Simulation summary

NbSi₂-on-NbSi₂(10-12) thermal ALD (Si-terminated starting surface, Nb(CH₃O)₅ pulse then Si₃H₈ pulse), doses: 10 Pa for 2 s then 100 Pa for 10 s, with 5 s purges
functional: a mean-field microkinetic model on RPBE//rev-vdW-DF2 (worse than guessing on published processes)
remark: this model missed its lab check; growth from the precursor alone may be false; the model has no sink for the precursor's carbon, so any that stays limits growth; saturation is unsure, as dense layers rebuild the surface; no growth of NbSi2; that may be false, as this functional puts deposition too far uphill
net number of Nb atoms deposited per unit area per cycle at 100 °C: 0.00 atoms/nm²
net number of Si atoms deposited per unit area per cycle at 100 °C: 0.00 atoms/nm²
net number of Nb atoms deposited per unit area per cycle at 200 °C: 0.00 atoms/nm²
net number of Si atoms deposited per unit area per cycle at 200 °C: 0.00 atoms/nm²
net number of Nb atoms deposited per unit area per cycle at 300 °C: 0.00 atoms/nm²
net number of Si atoms deposited per unit area per cycle at 300 °C: 0.00 atoms/nm²

amorphous In-Ga-Zn-O (In:Ga:Zn = 2:1:1), O atom (bonded to 1 In and 2 Ga; 3.81 Å from the defect) at an O vacancy holding two H (charge +2; as one H on metal and a hydroxyl; the missing O was bonded to 2 Ga and 1 Zn; nearest metals Ga at 1.8 Å, Ga at 1.9 Å, Zn at 2.1 Å, Ga at 2.5 Å and Ga at 3.7 Å)
functional: r2SCAN
remark: such values missed their lab check; a learned potential made the glass
NQCC C_Q for ¹⁷O: 5.61 MHz
quadrupolar asymmetry: 0.43

polar orthorhombic (Pca21) Hf₀.₅Zr₀.₅O₂ with Ti on 3.12% of the cation sites, zero stress, single Zr₁₆Hf₁₅TiO₆₄ SQS cell, homogeneous polarization switching with polar and spacer layers interchanged
functional: LDA
remark: not checked against measurements; another path to the same state is lower
energy barrier to polarisation reversal, ΔEb: 135.7 meV per formula unit

O solute atom at the Σ9 (114) symmetric tilt grain boundary about the [1-10] axis in body-centred cubic Mo, solute coverage of one atom per 0.84 nm²
functional: PBEsol
remark: only its sign in r2SCAN was checked against measurements
Δ(2γ_int) per solute atom in the Rice-Wang model, solute in the as-cleaved position (negative = embrittling): -1.35 eV

aluminum-doped HfO₂/SiO₂ on (001) silicon, O atom (bonded to 2 Si at 1.62 Å with an angle of 152°; 3.3 Å from the defect's centre; 1.0 Å into the amorphous SiO2 from the Si/SiO2 interface at the channel's upper face) at a Si dangling bond (backed by three Si) (charge +1; 1.0 Å into the Si from the Si/SiO2 interface at the channel's upper face) in a stack
functional: r2SCAN ΔSCF on HSE06 geometries
remark: atoms' shifts narrowly missed their lab check; one small model of the interface
O 1s core-level shift relative to the mean binding energy inside the defect-free amorphous SiO₂ on the channel's upper face: -0.60 eV

coherently strained Rh on Hf(0001)
functional: rev-vdW-DF2
remark: the same calculation in r2SCAN+rVV10 missed its lab check on wetting
formation energy per atom of monolayer 1 relative to the unstrained bulk metal (negative = wetting): -0.83 eV
film growth energy per atom for monolayer 2, referenced to the relaxed bulk metal: 1.40 eV
film growth energy per atom for monolayer 3, referenced to the relaxed bulk metal: 0.41 eV
change in surface free energy from the first ML at 0 K, with the metal chemical potential set to the bulk metal: -1.51 J m-2
monolayer binding energy per adatom, relative to atoms in vacuum, for the first ML (> 0 if bound): 6.94 eV
energy per atom for the first ML to go subsurface, under the outermost substrate layer: -0.10 eV

anatase TiO₂:Lu (2 Lu replacing Ti, 1 O vacancy, 8-formula-unit cell), lowest-energy configuration found, zero stress, space group P1, axes of the ideal anatase cell with a ≤ b
functional: r2SCAN+rVV10
remark: not checked against measurements; the anatase cell is probably only metastable; the anatase cell is partly reconstructed
a: 3.528 angstrom
b lattice parameter: 3.709 angstrom
lattice constant c: 10.522 angstrom
Vf.u.: 34.28 Å3
maximum deviation from 90° of the angles between lattice vectors: 4.1 degrees

on Ru(10-11), the step Ru(cyclo-C(CHCH₃)CHCHCHCHCH)(a) → Ru(a) + cyclo-C(CHCH₃)CHCHCHCHCH(a)
functional: harmonic transition-state theory on r2SCAN+rVV10//rev-vdW-DF2
remark: the same calculation in rev-vdW-DF2 missed its lab check on barriers; close to its periodic image, so may depend on the cell's size
decadic logarithm of the forward rate coefficient in s⁻¹ at 200 °C: -0.1
decadic logarithm of the forward rate coefficient in s⁻¹ at 300 °C: 2.1
decadic logarithm of the forward rate coefficient in s⁻¹ at 400 °C: 3.7
log10 of the reverse reaction rate per site in s⁻¹ at unit coverages and 300 °C: 0.5

tetragonal (P42/nmc) HfO2 with Y on 12.5% of the cation sites and compensating vacancies on 3.12% of the O sites, with the dopants filling adjacent cation planes in turn, normal to the polar phase's a axis, stress-free, Hf28Y4O62 cell
functional: HSE06 on r2SCAN+rVV10 geometries
remark: the same calculation in r2SCAN+rVV10 missed its lab check; the tetragonal cell is distorted, and is tetragonal only on average
ΔE relative to the polar Pca2_1 phase: -19.0 meV per formula unit

splitting of adsorbed IrF into iridium and fluorine adatoms on the (111) face of iridium already covered with 16.5 silicon atoms per square nanometer, surface cell area 1.03 nm²
functional: harmonic transition-state theory on optB88-vdW//rev-vdW-DF2
remark: the same calculation in rev-vdW-DF2 missed its lab check on clean surfaces' barriers; the surface itself rearranges; the layer rearranges into a lower form than its reference; the layer has a lower arrangement that the search missed; the barrier may be far too high, as the path may not begin at the reactant's lowest pose; counts from the reactant's rearranged layer; the top may be too high, as its layer is in a higher form than the reactant's; the layer is metastable
decadic logarithm of the forward rate coefficient in s⁻¹ at 200 °C: 5.5
decadic logarithm of the forward rate coefficient in s⁻¹ at 300 °C: 6.7
decadic logarithm of the forward rate coefficient in s⁻¹ at 400 °C: 7.6

gaseous SiBrI, name: bromoiodosilylene
functional: CCSD(T)//ωB97X-D3(BJ)
vertical ionization energy: 9.23 eV
adiabatic ionization energy: 8.94 eV

low-density amorphous InGaZnO₄ (5.53 g/cm³), In atom (neighbours O at 2.08, 2.09, 2.10, 2.11 and 2.23 Å; nearest metal Zn at 3.12 Å; 4.37 Å from the defect) at an O vacancy holding one H (charge 0; as H on metal; the missing O was bonded to 3 In and 1 Ga; nearest metals Ga at 1.9 Å, In at 2.6 Å, In at 2.6 Å, In at 3.2 Å and Ga at 3.2 Å)
functional: HSE06 on r2SCAN geometries
remark: not checked against measurements; a learned potential made the glass; this method's Ga and In couplings were 30 to 70% too small in two measured radicals; the isotropic part lacks core polarization; this form is never the stable one in HSE06
A_iso(¹¹⁵In): 25.4 MHz
smallest-magnitude eigenvalue of the In-115 hyperfine matrix: 23.7 MHz
¹¹⁵In hyperfine interaction along the principal axis of second-strongest coupling: 23.8 MHz
principal hyperfine parameter Aii of ¹¹⁵In (largest in magnitude): 28.8 MHz

[Ru(C₆H₅N₃)(H₂O)₅]3+ (solvent: water), octahedral, doublet, ligand bound by 1 ring N, protonated at ring N; ligand, in any protonation state: benzotriazole
functional: ωB97M-V/SMD//B3LYP-D4 with 12 explicit outer waters
remark: a structure keeps a stray imaginary mode
total charge on the outer waters from IAO population analysis: 0.84 e

a-InZnO (In:Zn = 1:1), O atom (bonded to 4 In; 2.90 Å from the defect) at interstitial H (charge -1; as H on metal; nearest metals Zn at 1.7 Å, In at 1.9 Å, Zn at 2.5 Å, Zn at 3.2 Å and In at 3.3 Å)
functional: HSE06 on r2SCAN geometries
remark: such values missed their lab check; a learned potential made the glass; usually not the lowest form at this charge
NQCC C_Q for ¹⁷O: 2.26 MHz

interstitial O at the Σ3 (112)[1-10] symmetric tilt grain boundary in CsCl-type NiAl, 1.24 at/nm² of solute
functional: RPBE
remark: not checked against measurements
energy of segregation from the same kind of site in bulk NiAl to the most stable site (negative if bound): -0.97 eV

the gas-phase protolysis In(CH3)3 + HI → In(CH3)2I + CH4
functional: transition-state theory with Eckart tunneling on PW6B95-D3(BJ)//ωB97X-D3(BJ)
remark: the same calculation in ωB97M-V missed its lab check on rates
base-10 logarithm of the limiting high-pressure rate constant k∞ in cm³ molecule⁻¹ s⁻¹ at 100 °C: -15.0
base-10 logarithm of the limiting high-pressure rate constant k∞ in cm³ molecule⁻¹ s⁻¹ at 200 °C: -14.7
base-10 logarithm of the limiting high-pressure rate constant k∞ in cm³ molecule⁻¹ s⁻¹ at 300 °C: -14.5
base-10 logarithm of the limiting high-pressure rate constant k∞ in cm³ molecule⁻¹ s⁻¹ at 400 °C: -14.3

α-Si3N4 (space group P31c), O on N's site, on the 6c site with 3 Si neighbours at a mean 1.73 Å
functional: r2SCAN
distance between O and its nearest neighbor Si in the -1 charge state: 1.65 angstrom
displacement of O from the lattice site in charge state -1: 0.20 angstrom

non-crystalline SiO₂ carrying 4.1 OH per nm² of surface, C atom (in C2H7OSi; bonded to 3 H and Si; one of 2 alike) of the adsorbed product of the step O-SiMe2(NMe2)* + H2O → O-SiMe2(OH)* + HNMe2 (earlier: SiMe2(NMe2)2 binds at O-H and loses NMe2 as HNMe2), surface coverage 0.69 nm⁻²
functional: PBEsol ΔSCF on r2SCAN+rVV10 geometries
remark: not checked against measurements; one small patch, and a learned potential made the glass; the surface is metastable, as it has a lower form; the product may have lower forms
C 1s photoemission peak shift on the binding-energy scale, taking C coordinated to 3 H and one Si in vapor-phase SiMe2(NMe2)2 as zero: 0.34 eV

non-polar orthorhombic (Pbcn) Hf0.5Zr0.5O2 with Ce on 6.25% of the cation sites, clamped to the polar phase's (111) plane at +2% biaxial strain, in its own lowest orientation, one quasi-random Hf15Zr15Ce2O64 cell
functional: r2SCAN
remark: not checked against measurements
energy relative to the polar orthorhombic Pca2_1 film: 33.4 meV per formula unit

gaseous Sn(SiMe3)Cl2, name: dichloro(trimethylsilyl)tin
functional: ωB97M-V//ωB97X-D3(BJ)
remark: not checked against measurements
adiabatic ionization energy: 6.94 eV

CdTe (space group F-43m), intrinsic stacking fault on (111)
functional: HSE06 on r2SCAN geometries
electron potential-energy step across the fault, towards the cation face: 0.016 eV

cubic In₃AlAs₄ (space group No. 215), substitutional Zr impurity at the Al site (ZrAl), chemically ordered alloy
functional: r2SCAN+rVV10
net atomic charge of Zr from Bader analysis, defect charge state +1: 1.81 e

dissociation of an isolated MoO₂H₂ molecule into Mo(O)H₂ and O⁻ upon capture of a free electron
functional: PBE0-D3(BJ)//ωB97X-D3(BJ)
remark: not checked against measurements
0 K thermochemical threshold energy: 4.93 eV

boron-doped wurtzite Al₀.₆₇Sc₀.₃₃N (8.33% of cation sites), (0001) film, +2% epitaxial strain, one Al₂₈Sc₁₆B₄N₄₈ SQS supercell
functional: PBEsol
remark: the same calculation in r2SCAN+rVV10 missed its lab check
high-frequency dielectric constant perpendicular to the c axis: 5.63
high-frequency relative permittivity ε∞ along c: 6.03

wurtzite AlN alloyed with Zn and Hf at 8.33% and 8.33% of the cation sites, respectively, 0 GPa, Al₄₀Zn₄Hf₄N₄₈ quasirandom supercell, single configuration
functional: PBEsol
remark: not checked against measurements
lattice constant a: 3.169 angstrom
c: 5.012 angstrom

gaseous BH(CO), name: carbonylhydridoboron
functional: CCSD(T)//ωB97X-D3(BJ)
remark: not checked against measurements
vertical ionization energy: 9.33 eV
adiabatic ionization energy: 9.13 eV
VEA: 1.04 eV
EA_ad: 1.18 eV
anion VDE: 1.24 eV

splitting of a free SiHFI₂ molecule into neutral SiFI₂ and H fragments
functional: CCSD(T)//ωB97X-D3(BJ)
remark: not checked against measurements
bond dissociation energy at 0 K: 3.75 eV

Ti(cyclo[CCHCHCHCH])(N(CH3)2)3 adsorbed on Si-terminated TiSi(210) (axes b < c < a)
functional: rev-vdW-DF2
shortest adsorbate-to-substrate Ti–Si bond distance: 2.62 angstrom
shortest bond from adsorbate Ti to surface Ti: 3.15 angstrom
shortest adsorbate-to-substrate N–Ti bond distance: 2.20 angstrom
shortest adsorbate-to-substrate C–Si bond distance: 2.01 angstrom
shortest adsorbate-to-substrate C–Ti bond distance: 2.30 angstrom
largest Ti-N bond length inside the adsorbate: 2.05 angstrom

amorphous Al2O3 on monolayer MoS2, S atom (bonded to 1 O at 1.53 Å and 3 Mo at 2.37 to 2.39 Å; 1.5 Å from the defect's centre; 1.3 Å into the monolayer MoS2 from the interface) at an O dangling bond (backed by one Al) (charge +1; 0.2 Å into the amorphous Al2O3 from the interface) in a stack
functional: HSE06 ΔSCF on HSE06+D3(BJ) geometries
remark: atoms' shifts narrowly missed their lab check; one small model of the interface; atoms move off their sites
EB(S 2p, with defect) − EB(S 2p, same atom without defect): 2.88 eV

pristine RuAl (110) facet, C atom (bonded to H and 2 C, and to 2 Ru and Al of the surface; one of 3 alike) of intact adsorbed NiCp2, surface coverage 1.00 nm⁻²
functional: r2SCAN ΔSCF on r2SCAN+rVV10 geometries
remark: not checked against measurements; partly dissociated, with a bond stretched by over 18%
C 1s chemical shift from carbon bonded to 4 H in the free CH₄ molecule, vacuum-referenced by adding the adsorbate-free surface's work function: -1.34 eV
C 1s binding-energy shift excluding final-state relaxation, with the pre-adsorption surface work function added (reference: C bonded to 4 H in gas-phase CH₄): 2.96 eV
screening contribution ΔE_scr to the C 1s XPS shift from C with 4 H nearest neighbours in CH₄ vapour, after adding the surface's pre-adsorption work function: -4.30 eV

gaseous FeBr2(CO), name: dibromo(carbonyl)iron
functional: PBE0-D3(BJ)//ωB97X-D3(BJ)
remark: not checked against measurements
vertical ionization energy: 9.30 eV
adiabatic ionization energy: 9.14 eV
EA_ad: 2.61 eV
anion VDE: 3.14 eV

MeCpH adsorbed on Al/Sc-terminated Al3Sc(111), MeCpH: 1-methylcyclopentadiene
functional: rev-vdW-DF2
remark: this method missed its lab check
adsorbate binding energy (negative = attractive): -1.25 eV
formation energy relative to CH₄(g) and H₂(g): 5.22 eV